Calculated properties

Pd2AgTl (space group P4/mmm) | r2SCAN | principal component of the electric field gradient at the thallium site -5.84 ×10²¹ V/m² | Tl quadrupolar asymmetry parameter η_Q 0.00
Al6Zn2Ni (space group P-62m, No. 189) | r2SCAN | principal component of the electric field gradient at the nickel site 2.10 ×10²¹ V/m² | Ni quadrupolar asymmetry parameter η_Q 0.00 | Ni NQCC (absolute value) 8.22 MHz | highest Ni NQR frequency 4.11 MHz | principal component of the electric field gradient at the zinc site 4.77 ×10²¹ V/m² | Zn quadrupolar asymmetry parameter η_Q 0.00
AlRh3Fe2 (space group Cmmm, No. 65) | r2SCAN | principal component of the electric field gradient at the iron site 1.35 ×10²¹ V/m² | Fe quadrupolar asymmetry parameter η_Q 0.88 | principal component of the electric field gradient at the aluminum site 0.36 ×10²¹ V/m² | Al quadrupolar asymmetry parameter η_Q 0.80 | Al NQCC (absolute value) 1.26 MHz | highest Al NQR frequency 0.345 MHz
CuPt4Ca2Si3 (space group P-4m2, No. 115) | r2SCAN | principal component of the electric field gradient at the calcium site 1.09 ×10²¹ V/m² | Ca quadrupolar asymmetry parameter η_Q 0.25 | Ca NQCC (absolute value) 1.07 MHz | highest Ca NQR frequency 0.228 MHz | principal component of the electric field gradient at the copper site 0.53 ×10²¹ V/m² | Cu quadrupolar asymmetry parameter η_Q 0.00